First-principles data

chlorinated monoclinic HfO2(-111), with 9.2 Cl per nm², reaction Hf(hfac)3* + Cl* → Hf vacancy + HfCl(hfac)3(g) at a top Hf atom (originally bonded to 4 O and 3 Cl), 1.31 nm² cell; rev-vdW-DF2//r²SCAN+rVV10 (remark: not checked against measurements; a state may be metastable; crowded by its periodic images; includes the strain of a crowded layer; may include a rearrangement of the surface); desorption energy of the etching product 1.46 eV
α-AlF3(01-12) with one extra AlF3 formula unit, reaction AlBr3* → AlBr3(g) at the added Al atom (originally bonded to 5 F), 1.92 nm² cell; ωB97M-V//r²SCAN+rVV10 (remark: not checked against measurements; a state may be metastable); desorption energy of the etching product 2.76 eV
fluorinated α-Al2O3(0001), with 10.2 F per nm², reaction AlBr2* + F* → Al vacancy + AlFBr2(g) at a top Al atom (originally bonded to 3 F and 3 O), in a rebuilt form of the surface, 1.37 nm² cell; r²SCAN+rVV10 (remark: not checked against measurements; the starting site has a lower form; the surface has many rebuilt forms, and lower ones may exist); desorption energy of the etching product 4.54 eV